First-principles data

| Crystal | Case | Functional | Remark | Result |
|---|---|---|---|---|
| S substituting for one Si atom at a depth of 1.9 Å in Si-terminated PtSi(011) | indexed with b < a < c | RPBE on rescaled rev-vdW-DF2 geometries | the same calculation in rev-vdW-DF2 missed its lab check on pure metals; metastable, as a structure with a displaced host atom lies over 1 eV lower | S-for-Si substitutional energy with μ(S) = E(H2S, gas) − E(H2, gas) and μ(Si) = E(solid Si) per atom 2.03 eV; E_segr from a like site at 5.1 Å depth to this site (negative if exothermic) -0.27 eV |
| NH(a) → H(a) + N(a) on the Rh(111) surface predosed with fluorine to a coverage of 13.9 atoms/nm² | in-plane cell area 1.01 nm² | r2SCAN+rVV10//rev-vdW-DF2 | not checked against measurements; an adsorbed atom has sunk below the surface; the slab's lower magnetic state isn't used | reaction energy with each species adsorbed separately 1.28 eV |
| two-atom system of uncharged Co and Br in free space | CM-frame energies, classical scattering off the repulsive wall of the lowest electronic state found | scalar-relativistic MP2 | not checked against measurements | MTCS at 100 eV 3.64 Å²; MTCS at 300 eV 2.32 Å²; MTCS at 1000 eV 1.28 Å² |
| beta-silicon nitride | Au-for-Si substitution, charge -1, atom: N with 2 Si at 1.65 Å and 1 Au at 2.22 Å, 2.2 Å from the defect | PBEsol ΔSCF on r2SCAN geometries | such values missed their lab check; the ground state's spin is unsure | N 1s binding energy shift with respect to the corresponding site in the pristine bulk -2.21 eV; N 1s core-level binding energy shift relative to the average over N sites in the perfect crystal -2.12 eV |